Crystal	Symmetry	Functional	Cell volume per atom [Å3/atom]
In2 Mg1	I4/mcm	HSE06 hybrid DFT	25.3
Cd2 Se2 Te3 Zn3	R3m	r2SCAN meta-GGA	28.7